Calculated properties

Formula  Case  Functional  Remark  ΔE_v relative to wurtzite (anion alignment) [eV]  ΔE_c relative to wurtzite (anion-aligned) [eV]
(Mg, Zr) co-doped layered hexagonal AlN with 4.17% Mg and 4.17% Zr on the cation sites, layers held flat  σ = 0, single SQS configuration, Al44Mg2Zr2N48  HSE06 on r2SCAN+rVV10 geometries  not checked against measurements  1.06  0.01